First-principles data

Task: estimate the PBEsol result for Pt on Zn's site in ZnInGaO4 (R3m) (ordered model, charge +2, 2 unpaired electrons) (remark: its small supercell probably lowers the symmetry).
Answer: smallest eigenvalue of the on-site force-constant matrix of Pt 16.0 eV/Å², intermediate principal value of the onsite force-constant tensor Φ_ii of the platinum atom 17.3 eV/Å² and largest eigenvalue of the on-site force-constant matrix of Pt 34.1 eV/Å²

Q: What does r2SCAN give for platinum in an interstitial position (Pt(i)) in diamond cubic Si (Fd-3m) (zero net charge) (remark: rough, as an atom is too loosely held to be harmonic)?
A: The smallest eigenvalue of the on-site force-constant matrix of Pt is 0.9 eV/Å², the intermediate principal value of the onsite force-constant tensor Φ_ii of the platinum atom is 11.4 eV/Å² and the largest eigenvalue of the on-site force-constant matrix of Pt is 11.4 eV/Å².

Task: estimate the PBEsol result for a platinum-on-carbon substitution (PtC) in 3C-SiC (defect charge of +2) (remark: from a small supercell, whose images affect the defect strongly).
Answer: direction-independent on-site spring constant k of platinum 22.2 eV/Å²

Q: What does HSE06 give for a substitutional platinum dopant (PtC) in cubic C (Fd-3m) (defect charge -1, spin magnetic moment 3 μ_B) (remark: its small supercell probably lowers the symmetry; from a small supercell, whose images affect the defect strongly)?
A: The smallest eigenvalue of the on-site force-constant matrix of Pt is 46.0 eV/Å², the intermediate principal value of the onsite force-constant tensor Φ_ii of the platinum atom is 46.3 eV/Å² and the largest eigenvalue of the on-site force-constant matrix of Pt is 46.3 eV/Å².

Task: estimate the HSE06 result for Pt on Si's site in beta-Si3N4 (P63/m) (charge -4, Pt relaxed off the site).
Answer: smallest eigenvalue of the on-site force-constant matrix of Pt 8.7 eV/Å², intermediate principal value of the onsite force-constant tensor Φ_ii of the platinum atom 18.7 eV/Å² and largest eigenvalue of the on-site force-constant matrix of Pt 37.2 eV/Å²

Task: estimate the r2SCAN result for Pt on Ga's site in wurtzite GaN (P63mc) (neutral, 3 unpaired electrons).
Answer: smallest eigenvalue of the on-site force-constant matrix of Pt 9.7 eV/Å², intermediate principal value of the onsite force-constant tensor Φ_ii of the platinum atom 9.7 eV/Å² and largest eigenvalue of the on-site force-constant matrix of Pt 10.9 eV/Å²

Task: estimate the HSE06 result for a platinum-on-aluminum substitution (PtAl) in sapphire (Al2O3) (defect charge of +1).
Answer: smallest eigenvalue of the on-site force-constant matrix of Pt 52.9 eV/Å², intermediate principal value of the onsite force-constant tensor Φ_ii of the platinum atom 56.9 eV/Å² and largest eigenvalue of the on-site force-constant matrix of Pt 56.9 eV/Å²